Simulation summary

Calculations on interstitial H in amorphous In-Ga-Mg oxide (In:Ga:Mg = 1:1:1) (mean over O sites bonded to 2 In + 1 Ga) with r2SCAN (remark: a learned potential made the glass; not checked against measurements) yield a ΔE relative to the O-site average, q = +1 of -0.13 eV.
Calculations on H at an interstitial site in amorphous In-W-Zn oxide (In:W:Zn = 3:1:2 at. ratio) (mean over O sites whose first shell is 2 In + 2 Zn) with r2SCAN (remark: a learned potential made the glass; not checked against measurements) yield a ΔE relative to the O-site average, q = +1 of -0.11 eV.